Simulation summary

Calculations on SnSrSb2O8 (C2/m) with hybrid DFT (HSE06) yield a mean Sb-site bond distance (CN = 4) of 1.879 Å.
Calculations on CsHSb2MoO9 (P21/c) with DFT (r2SCAN) yield a mean Sb-site bond distance (CN = 4) of 1.956 Å.
With DFT (r2SCAN), we obtain for ordered Ga0.5Al0.5Sb (Cm) a mean Sb-site bond distance (CN = 4) of 2.668 Å.
With DFT (r2SCAN), we obtain for WSb4 (C2/c) a mean Sb-site bond distance (CN = 4) of 2.822 Å.
Calculations on Sb3Ga2P2As3 (Cm) with DFT-PBEsol yield a mean Sb-site bond distance (CN = 4) of 2.794 Å.
Calculations on Al4Ga2InSc3Sb10 (C2) with hybrid DFT (HSE06) yield a mean Sb-site bond distance (CN = 4) of 2.744 Å.
With DFT (r2SCAN), we obtain for In2Sc2Sb3F3 (C2) a mean Sb-site bond distance (CN = 4) of 2.888 Å.
With hybrid DFT (HSE06), we obtain for BaSiSb2O8 (C2/m) a mean Sb-site bond distance (CN = 4) of 1.880 Å.
With DFT (r2SCAN), we obtain for SbB3N4 (Cm) a mean Sb-site bond distance (CN = 4) of 2.241 Å.
With DFT (r2SCAN), we obtain for SbAlPAs (Cm) a mean Sb-site bond distance (CN = 4) of 2.742 Å.
Calculations on CaSrSb4O8 (Cm) with r²SCAN+D3(BJ) yield a mean Sb-site bond distance (CN = 4) of 2.074 Å.
With DFT (r2SCAN), we obtain for AlIn3N2Sb2 (Cm) a mean Sb-site bond distance (CN = 4) of 2.909 Å.
With DFT (r2SCAN), we obtain for ordered Ga0.75Al0.25Sb (Cm) a mean Sb-site bond distance (CN = 4) of 2.662 Å.
With DFT (r2SCAN), we obtain for GaIn5Sb3As3 (Cm) a mean Sb-site bond distance (CN = 4) of 2.774 Å.
Calculations on SnCaSb2O8 (C2/m) with DFT (r2SCAN) yield a mean Sb-site bond distance (CN = 4) of 1.983 Å.
Calculations on Al2Ga3N4Sb (Cm) with DFT-PBEsol yield a mean Sb-site bond distance (CN = 4) of 2.583 Å.